{"compound": "NaGaSe2", "space_group": "P-3m1, trigonal", "method": "DSH", "calculated E_g^dir [eV]": 2.435}
{"compound": "LiCaAs", "space_group": "P4/nmm, tetragonal", "method": "MS-B86bl", "effective mass of electrons [m_e]": 0.22}
{"compound": "Cu2Ga2Sn", "space_group": "P-3m1, trigonal", "method": "DFT-PBEsol", "formation energy [eV/atom]": 0.03}
{"compound": "GaS", "space_group": "R3m, rhombohedral", "system": "+3% equibiaxial strain in (0001)", "method": "rev-vdW-DF2", "strain energy E_s [meV atom⁻¹]": 14.00, "mean biaxial stress (tension positive) [GPa]": 3.486}
{"compound": "Ca2AuPd", "space_group": "P4/mmm, tetragonal", "method": "MACE-MPA-0 (machine-learned potential)", "bulk modulus K [GPa]": 52}
{"compound": "HgP2", "space_group": "I4122, tetragonal", "method": "SCAN", "calculated energy band gap [eV]": 0.00}
{"compound": "AlGa3CO4", "space_group": "Cc, monoclinic", "method": "r2SCAN+D4", "harmonic average of the effective mass of holes over crystal directions [m_e]": 1.089}
{"compound": "InP2O4Br", "space_group": "P4/mmm", "method": "DFT (LDA)", "calculated energy band gap [eV]": 0.00}
{"compound": "YCuGa5", "space_group": "P4/mmm, tetragonal", "method": "DFT (LDA)", "formation energy [eV/atom]": -0.38}
{"compound": "Sr2BiSbO6", "space_group": "R-3, rhombohedral", "system": "under 2 GPa", "method": "DFT-HSE06", "calculated energy band gap [eV]": 3.39}
{"compound": "ScHfSbO6", "space_group": "P312, trigonal", "method": "DFT-PBEsol", "atomic volume [Å3/atom]": 12.1}
{"compound": "HfNi2Si2", "space_group": "I4/mmm, tetragonal", "system": "-2% uniaxial strain parallel to [001]", "method": "DFT-PBEsol", "300 K lattice-scattering resistivity in the basal plane [uOhm cm]": 15.24, "phonon-limited resistivity along the c axis at 300 K [uOhm cm]": 8.745, "electron-phonon mass enhancement parameter λ": 0.309, "electronic MFP λ_e (T = 300 K) [nm]": 8.500}
{"compound": "BaLaAuO4", "space_group": "I4mm, tetragonal", "method": "DFT-PBEsol", "lowest zone-center optical phonon frequency (negative if imaginary) [cm-1]": -76.83}
{"compound": "BaRuFeO6", "space_group": "P312, trigonal", "method": "DFT-PBEsol", "remark": "doubtful", "magnetic moment per atom [μ_B/atom]": 0.01}
{"compound": "Zr4CdGa", "space_group": "I422", "system": "+2% uniaxial strain along [110], other dimensions held", "method": "DFT-HSE06", "remark": "without LO-TO splitting", "top zone-centre optical mode [cm-1]": 264}
{"compound": "Ga3VO7", "space_group": "R3m, rhombohedral", "system": "+1% equibiaxial strain in (11-20)", "method": "DFT-PBEsol", "strain energy E_s [meV atom⁻¹]": 1.605, "mean biaxial stress (tension positive) [GPa]": 2.163}